Simulation summary

[WO₂(C₂H₄NO₂)(C₂H₅NO₂)(OH)] in water, distorted octahedral, singlet, ligand bound by 1 amine N and 2 carboxyl O, protonated at amine N; ligand, in any protonation state: glycinate by ωB97M-V/SMD//B3LYP-D4 with no outer waters -> lowest Wiberg bond index (WBI) among the W–carboxyl O bonds 0.29, highest W–O(carboxyl) Wiberg bond order 0.51, WBI of the W–N bond to the ligand's amino group 0.28, smallest W–O Wiberg index among the oxo groups 1.62, maximum W–O(oxo) Wiberg bond index (WBI) 1.67, W-OH bond order (Wiberg) 0.81